{"formula": "ordered Si0.5Ge0.5O2", "sg": "P1", "xc": "rigid-ion Morse (force field)", "energy of mixing from SiO2 and GeO2 in the P1 structure [meV/atom]": 5.619}